We ran PBEsol on a (010) slab of orthorhombic Fe₃B₄ (iron boride) (space group #71) (4.4 Å thick film) and found that its electronic density of states near the Fermi level (within about 0.2 eV) is 0.809 states/eV per atom, its spin polarisation of the electronic states near the Fermi level is -54.80 % and its highest spin moment of any atom is 1.620 Bohr magnetons.
When trigonal Sc₂ZrN₃ (scandium zirconium nitride) (space group #164) is calculated with r2SCAN, the electronic density of states near the Fermi level (within about 0.2 eV) is 0.167 states/eV per atom.
We ran PBEsol on a (11-20) slab of rhombohedral Ba₂PdGe (barium palladium germanide) (space group #160) (4.5 Å thick film) and found that its electronic density of states near the Fermi level (within about 0.2 eV) is 1.174 states/eV per atom.
When a (010)-oriented orthorhombic Ni-In compound NiIn₂ surface (space group #70) (11.7 Å thick film) is calculated with PBEsol, the electronic density of states near the Fermi level (within about 0.2 eV) is 0.461 states/eV per atom.
When a (11-20) thin film of Sr₂LaTe₃ (strontium lanthanum telluride) (slab thickness ca. 9 Å, Miller indices {110} in the underlying cubic lattice, Ca substitution at the outermost Sr positions) is calculated with r2SCAN, the electronic density of states near the Fermi level (within about 0.2 eV) is 0.369 states/eV per atom.
When TiAu2Al (space group P4/mmm) is calculated with PBEsol, the electronic density of states near the Fermi level (within about 0.2 eV) is 0.617 states/eV per atom, the mean Fermi speed is 4.945 10⁵ m/s, the spin polarisation of the electronic states near the Fermi level is 0.50 % and the highest spin moment of any atom is 0.607 Bohr magnetons.
When Sr2Ag2Ga (space group C2/c) is calculated with HSE06, the electronic density of states near the Fermi level (within about 0.2 eV) is 0.513 states/eV per atom.
We ran PBEsol on a (010) slab of orthorhombic TiV₂WN₂ (titanium vanadium tungsten nitride) (space group #44) (8.4 Å thick film) and found that its electronic density of states near the Fermi level (within about 0.2 eV) is 0.898 states/eV per atom.
We ran HSE12s on the (311) surface of Po (space group Pm-3m) (11.9 Å film) and found that its electronic density of states near the Fermi level (within about 0.2 eV) is 0.436 states/eV per atom.
We ran HISS on the (110) surface of Pd8Cu (space group I4/mmm) (5.8 Å film) and found that its electronic density of states near the Fermi level (within about 0.2 eV) is 0.469 states/eV per atom.
We ran r2SCAN on La4Ag3Cu (space group P4/mmm) and found that its electronic density of states near the Fermi level (within about 0.2 eV) is 0.917 states/eV per atom.
We ran r2SCAN on a (100) slab of tetragonal La₄HfAs₅ (lanthanum hafnium arsenide) (space group #79) (18.8 Å thick film) (remark: doubtful) and found that its electronic density of states near the Fermi level (within about 0.2 eV) is 0.294 states/eV per atom.